Simulation summary

Q: What does PBE0-D3(BJ)/SMD//B3LYP-D4 give for the aqueous cleavage of the Hf-N bond of Hf(NH2)3-NHHf(NH2)3 (a cluster model of a nitrogen-rich nitride of Hf) by H3PO4 (3 further explicit waters, etchant at 1 mol/L, a path on which the metal first binds the new group) (remark: this method missed its lab check; the change with temperature is unreliable; the metal has fewer neighbors than in many solids, so may react far more easily than its film; the metal may hold too few waters; ωB97M-V's barriers on metals are below measured ones; forms with a further bridge, which can be much lower, were left out)?
A: The log10 of the pseudo-first-order Eyring rate constant per bond in s⁻¹ at 80 °C and 1 mol/L etchant is 2.4.

Q: What does ωB97M-V/SMD//B3LYP-D4 give for the reaction of H3PO4 with Si(OH)3–OSiH3 (model compound for SiO2) that cleaves the Si–O linkage in aqueous solution (4 further explicit waters, etchant at 1 mol/L, associative path) (remark: this method missed its lab check)?
A: The ΔE‡_elec(gas) contribution to ΔG‡ (25 °C) is -56.5 kJ/mol, the contribution of implicit solvation to the free energy of activation at 25 °C is 59.7 kJ/mol, the contribution of the zero-point energy change to the free energy of activation at 25 °C is 5.4 kJ/mol, the thermal enthalpy correction to ΔG‡ (excluding ZPE) at 25 °C is -6.0 kJ/mol and the −TΔS‡ at 25 °C is 69.5 kJ/mol.

Q: What does transition-state theory on rev-vdW-DF2 give for one In adatom on a θ-TaN(0001) slab whose next N layer is wholly NH (remark: the same calculation in r2SCAN+rVV10 missed its lab check on barriers; an idealized termination; only a scale, as the barrier is under 3 kT)?
A: The hopping rate per path in the easiest direction at 250 °C is 2.2e+11 s⁻¹ and the hopping rate per path in the easiest direction at 400 °C is 3.6e+11 s⁻¹.

Task: estimate the DFT (r2SCAN) result for an In atom (bonded to 5 O; to 6 O without the defect; 2.39 Å from the defect) at an O vacancy (charge +2; the missing O was bonded to 3 In and 1 Ga; nearest metals In at 2.4 Å, Ga at 2.5 Å, In at 2.5 Å, In at 2.6 Å and Ga at 3.3 Å) in a-In-Ga-O (cation ratio In:Ga = 2:1) (remark: not checked against measurements; a learned potential made the glass; includes a lasting rearrangement of the glass; without the cell's charged background, about 0.2 eV higher per unit of positive charge; with the core hole its sign may differ).
Answer: In 1s binding energy shift in the initial-state approximation, relative to the In mean in the pristine film 0.57 eV and initial-state contribution to the In 1s binding energy shift, referenced to the same atom with no defect present 0.41 eV

Q: What does r²SCAN+rVV10 give for the band of the bend of OH bonded to two Ir (mixed with the skeletal bend at CH bonded to two C and Ru; the lower in wavenumber of 2 such; one mode per cell) at the reacting site after the step Ru(EtCp)2 → C14H17Ru* + H* (Ru(EtCp)2 dissociates at a C-H bond of an ethyl's CH3) on Ir(111) + 1/4 ML O (fcc hollows, 2×2) (1.0 nm² cell) (remark: not checked against measurements; the product may have lower forms)?
A: The infrared band strength per cell for out-of-plane polarisation is 0.1 km/mol.

Task: estimate the LAK on r²SCAN geometries result for an O atom (bonded to 1 Ga and 2 Zn; 3.96 Å from the defect) at interstitial H (charge +1; as a hydroxyl; nearest metals Zn at 2.4 Å, Ga at 2.5 Å, Zn at 2.6 Å, Ga at 2.6 Å and Zn at 2.8 Å) in a-Ga-Zn-O (cation ratio Ga:Zn = 1:5) (remark: such values missed their lab check; a learned potential made the glass).
Answer: C_Q (e²qQ/h) of ¹⁷O 4.52 MHz

Task: estimate the harmonic transition-state theory on r²SCAN+rVV10//rev-vdW-DF2 result for breakdown of HCOOH* into HCO* and OH* on an Mo(321) surface carrying a preadsorbed Cl layer of 7.2 atoms per nm² (1.11 nm² cell) (remark: the same calculation in rev-vdW-DF2 missed its lab check on clean surfaces' barriers; the layer rearranges into a higher form than its reference, and a lower one may exist).
Answer: log10 of the rate constant of the forward reaction in s⁻¹ at 200 °C 7.8, log10 of the rate constant of the forward reaction in s⁻¹ at 300 °C 8.7 and log10 of the rate constant of the forward reaction in s⁻¹ at 400 °C 9.4

Q: What does DFT-PBEsol give for the band of the bend of NH bonded to Al and Hf (mixed with the Hf-N stretch of NH bonded to Al and Hf; the higher in wavenumber of 2 such; one mode per cell) at the reacting site after the step N-H* + HfCl4 → N-HfCl3* + HCl on AlN(10-10) with 1 ML NH2 atop surface Al and 1 ML H atop surface N (one per site) (0.9 nm² cell) (remark: not checked against measurements; the product may have lower forms; rough, from few k-points)?
A: The IR intensity per cell summed over both in-plane directions is 250 km/mol.